With DFT (r2SCAN), we obtain for GdCuO₂ (R3̄m) a shear modulus of 32.6 GPa, a Young's modulus of 89.8 GPa, a Poisson ratio of 0.38, a density of 6.56 g/cm³, a hydrostatic bulk modulus of 120 GPa and a universal anisotropy index of 3.7.
With DFT (r2SCAN), we obtain for BaNbO₂N (P4mm) a shear modulus of 66.1 GPa, a Young's modulus of 164 GPa, a Poisson ratio of 0.24, a density of 6.26 g/cm³, a hydrostatic bulk modulus of 75.5 GPa and a universal anisotropy index of 3.1.
Calculations on HfRhPtAu (I4̄m2) with DFT (r2SCAN) yield a shear modulus of 86.5 GPa, a Young's modulus of 229 GPa, a Poisson ratio of 0.32, a density of 17.1 g/cm³, a hydrostatic bulk modulus of 215 GPa and a universal anisotropy index of 0.68.
Calculations on CuPdTeO6 (C2/c) with DFT (r2SCAN) yield a shear modulus of 52.2 GPa, a Young's modulus of 138 GPa, a Poisson ratio of 0.32, a density of 6.51 g/cm³, a hydrostatic bulk modulus of 103 GPa and a universal anisotropy index of 3.1.